[DFT-PBEsol] EuPtGe(001) [No. 198], 12.9 Å film: net magnetic moment μ = 2.30 μB/atom
[HISS] Mg2Ru2Sn, (100) film, about 10 Å thick (on the ordered crystal's own axes), with Ag for the outermost Mg (remark: doubtful: the cells may be in different spin or electronic states, so their differences needn't come from the stated change): net magnetic moment μ = 0.47 μB/atom